Calculated properties

Compound	Space group	Case	Method	Remark	Result
PH₃/Si(110):H, with each top-layer Si bonded to a single H	-	molecularly adsorbed at 0.80 per nm²	r2SCAN+rVV10	-	slab deformation energy 0.00 eV; deformation energy of the adsorbate 0.00 eV; interaction energy between the deformed adsorbate and the deformed surface -0.14 eV; E_ads,nl (nonlocal dispersion part of the adsorption energy) -0.09 eV; change in zero-point vibrational energy on adsorption 0.02 eV; top harmonic vibrational wavenumber of the adsorbate 2402 cm^-1
4H-SiC	P63mc	Be on C's site, on the quasi-cubic site of C, net spin 1 μB at charge +3 and 0 μB at charge +2	DFT (r2SCAN)	it has rearranged away from the named sites; this method missed its lab check	triple donor level (3+/2+) above Ev 0.47 eV; triple donor level (3+/2+) below Ec 2.13 eV